Computed values

YCu2Ge2 (yttrium copper germanide) (I4/mmm) | r2SCAN meta-GGA | theoretical density: 7.19 g cm⁻³ | formation energy ΔEcp relative to the most competing phases: -46 meV/atom | atomization energy per atom: 4.49 eV atom⁻¹ | electronic DOS g(EF): 0.22 per eV per atom
MnCo3Ge2 (P-3m1) | r2SCAN meta-GGA | theoretical density: 8.89 g cm⁻³ | formation energy ΔEcp relative to the most competing phases: 52 meV/atom | atomization energy per atom: 4.36 eV atom⁻¹ | electronic DOS g(EF): 0.30 per eV per atom
NaCdAlF6 (Pnma) | r2SCAN meta-GGA | theoretical density: 4.09 g cm⁻³ | formation energy ΔEcp relative to the most competing phases: -1 meV/atom | atomization energy per atom: 4.47 eV atom⁻¹
cubic double perovskite BiYBa2O6 | r2SCAN meta-GGA | theoretical density: 6.97 g cm⁻³ | formation energy ΔEcp relative to the most competing phases: 7 meV/atom | atomization energy per atom: 5.42 eV atom⁻¹
Sc3TaN4 (P63/mmc) | r2SCAN meta-GGA | theoretical density: 7.02 g cm⁻³ | formation energy ΔEcp relative to the most competing phases: 6 meV/atom | atomization energy per atom: 6.92 eV atom⁻¹ | electronic DOS g(EF): 0.06 per eV per atom
FeCo2Ge3 (iron cobalt germanide) (Cmmm) | r2SCAN meta-GGA | theoretical density: 7.67 g cm⁻³ | formation energy ΔEcp relative to the most competing phases: 126 meV/atom | atomization energy per atom: 4.30 eV atom⁻¹ | electronic DOS g(EF): 0.49 per eV per atom
In5P3S3 (Pmm2) | r²SCAN+rVV10 | theoretical density: 4.39 g cm⁻³ | formation energy ΔEcp relative to the most competing phases: 42 meV/atom | atomization energy per atom: 3.51 eV atom⁻¹
EuOsSi2 (europium osmium silicide) (P21/m) | r2SCAN meta-GGA | theoretical density: 8.89 g cm⁻³ | formation energy ΔEcp relative to the most competing phases: -47 meV/atom | atomization energy per atom: 5.57 eV atom⁻¹ | electronic DOS g(EF): 0.62 per eV per atom
Ga4CdAs4S (R3m) | r²SCAN+rVV10 | theoretical density: 5.23 g cm⁻³ | formation energy ΔEcp relative to the most competing phases: 7 meV/atom | atomization energy per atom: 3.38 eV atom⁻¹
intermetallic Nb3Fe8Al (P3m1) | r2SCAN meta-GGA | theoretical density: 7.79 g cm⁻³ | formation energy ΔEcp relative to the most competing phases: 42 meV/atom | atomization energy per atom: 5.09 eV atom⁻¹ | electronic DOS g(EF): 0.76 per eV per atom
intermetallic TaCo4Al3 (I4/mmm) | r2SCAN meta-GGA | theoretical density: 8.47 g cm⁻³ | formation energy ΔEcp relative to the most competing phases: 26 meV/atom | atomization energy per atom: 5.20 eV atom⁻¹ | electronic DOS g(EF): 0.25 per eV per atom
Y5Hf3N8 (yttrium hafnium nitride) (R-3m) | r2SCAN meta-GGA | theoretical density: 8.54 g cm⁻³ | formation energy ΔEcp relative to the most competing phases: 7 meV/atom | atomization energy per atom: 6.85 eV atom⁻¹ | electronic DOS g(EF): 0.20 per eV per atom
InGa2N3 (indium gallium nitride) (Cm) | r²SCAN+rVV10 | theoretical density: 6.50 g cm⁻³ | formation energy ΔEcp relative to the most competing phases: 64 meV/atom | atomization energy per atom: 4.31 eV atom⁻¹
Na2HfO3 (sodium hafnate) (Pnma) | r2SCAN meta-GGA | theoretical density: 5.43 g cm⁻³ | formation energy ΔEcp relative to the most competing phases: 168 meV/atom | atomization energy per atom: 5.55 eV atom⁻¹
intermetallic ScPdSn (P-62c) | r2SCAN meta-GGA | theoretical density: 7.70 g cm⁻³ | formation energy ΔEcp relative to the most competing phases: -37 meV/atom | atomization energy per atom: 4.68 eV atom⁻¹ | electronic DOS g(EF): 0.33 per eV per atom
PrRu2Ge2 (praseodymium ruthenium germanide) (I4/mmm) | r2SCAN meta-GGA | theoretical density: 8.77 g cm⁻³ | formation energy ΔEcp relative to the most competing phases: -124 meV/atom | electronic DOS g(EF): 0.41 per eV per atom
ZrNbGe (zirconium niobium germanide) (I4/mmm) | r2SCAN meta-GGA | theoretical density: 7.63 g cm⁻³ | formation energy ΔEcp relative to the most competing phases: -62 meV/atom | atomization energy per atom: 6.11 eV atom⁻¹ | electronic DOS g(EF): 0.45 per eV per atom
Sc4In2O9 (P-3c1) | r2SCAN meta-GGA | theoretical density: 5.08 g cm⁻³ | formation energy ΔEcp relative to the most competing phases: 45 meV/atom | atomization energy per atom: 6.24 eV atom⁻¹
Mg2NiO3 (magnesium nickel oxide) (Immm) | r²SCAN+rVV10 | theoretical density: 4.72 g cm⁻³ | formation energy ΔEcp relative to the most competing phases: 8 meV/atom | atomization energy per atom: 5.28 eV atom⁻¹
Hf4N3 (hafnium nitride) (R-3m) | r2SCAN meta-GGA | theoretical density: 13.58 g cm⁻³ | formation energy ΔEcp relative to the most competing phases: 6 meV/atom | atomization energy per atom: 7.44 eV atom⁻¹ | electronic DOS g(EF): 0.30 per eV per atom
intermetallic Hf2Ti (P63/mmc) | r2SCAN meta-GGA | theoretical density: 10.88 g cm⁻³ | formation energy ΔEcp relative to the most competing phases: 19 meV/atom | atomization energy per atom: 5.79 eV atom⁻¹ | electronic DOS g(EF): 0.69 per eV per atom
hcp elemental thallium | r2SCAN meta-GGA | theoretical density: 11.28 g cm⁻³ | formation energy ΔEcp relative to the most competing phases: 0 meV/atom | atomization energy per atom: 2.08 eV atom⁻¹ | electronic DOS g(EF): 0.41 per eV per atom; vs experiment: density 11.85 g/cm³ (hcp, 298 K), cohesive energy 43 kcal/mol (hcp, heat of sublimation)
Y3HgTe2 (yttrium mercury telluride) (Immm) | r²SCAN+rVV10 | theoretical density: 6.96 g cm⁻³ | formation energy ΔEcp relative to the most competing phases: 9 meV/atom | atomization energy per atom: 4.38 eV atom⁻¹ | electronic DOS g(EF): 0.38 per eV per atom
TiIrGe (titanium iridium germanide) (Pnma) | r2SCAN meta-GGA | theoretical density: 11.37 g cm⁻³ | formation energy ΔEcp relative to the most competing phases: -74 meV/atom | atomization energy per atom: 6.01 eV atom⁻¹ | electronic DOS g(EF): 0.77 per eV per atom